RPBE predicts that Sn on the Ni site at the (110) twin boundary in MnP-type NiSi (1.47 solute atoms per nm²) (remark: not checked against measurements) has a segregation energy from the same sort of site in bulk NiSi (negative if bound) (most stable site) of -0.75 eV.